Calculated properties

Q: What does HISS give for Mn3Cu4Ge2 [P-62m, No. 189]?
A: The calculated band-gap energy is 0.00 eV.

Q: What does r²SCAN give for LaPt2ZnSi(1 0 0) [P4/nmm, No. 129] (t_film = 4.2 Å)?
A: The calculated band-gap energy is 0.00 eV.

Q: What does HSE03 give for Co3Ni(11-20) [R-3m, No. 166] (t_film = 7.3 Å)?
A: The calculated band-gap energy is 0.00 eV.

Task: estimate the rVV10 result for InGa5TeSe5 [Cm, No. 8] (remark: doubtful: the gap is so narrow that the bands may be crossed or inverted).
Answer: calculated band-gap energy 0.12 eV

Q: What does HSEsol give for Ca3Pt2In3(10-10) [P-62m, No. 189] (t_film = 12.7 Å)?
A: The calculated band-gap energy is 0.00 eV.

Task: estimate the HSE result for MnSnSb2O8(0 1 0) [Cmmm, No. 65] (t_film = 3.4 Å) (remark: not the ground state; doubtful).
Answer: calculated band-gap energy 0.69 eV

Task: estimate the HSE result for SrMgAg(0 0 1) [Pnma, No. 62] (t_film = 8.8 Å).
Answer: calculated band-gap energy 0.00 eV

Task: estimate the HSE result for CoPd3 [I4/mmm, No. 139].
Answer: calculated band-gap energy 0.00 eV